DFT results

[GW (G0W0 from r2SCAN)] Cs1 Ir1 O6 Rb2 [Fm-3m]: computed bandgap = 2.15 eV